First-principles data

AgBiSBr<sub>2</sub> [#63], Cl-for-S substitution, 1 in every 6 substituted
functional: r²SCAN
computed largest gap near E<sub>F</sub>: 0.445 eV
computed gap between the highest occupied and lowest unoccupied levels: 0.000 eV